Calculated properties

MoWO₅ (I4mm), at 9 GPa by r2SCAN+SOC -> calculated band gap 0.00 eV
PbGeO₄ (Cmmm) by SevenNet-0+D3(BJ) (machine-learned potential) -> lowest optical phonon at the zone centre (negative if imaginary) 96.65 cm⁻¹
CdZn₂S₂Se (P3m1), +1.2% biaxial strain in the (0001) plane by mBJ -> hole mass (harmonic mean over directions) 0.559 m_e
TiGeSi (F222), -3% uniaxial strain along [100] by DFT-PBEsol -> lattice constant a 4.735 Å, lattice constant b 8.378 Å, lattice constant c 8.703 Å, density 5.717 g/cm³, mean distance to the nearest neighbour 2.569 Å, shortest distance from Si to its first shell of neighbours 2.565 Å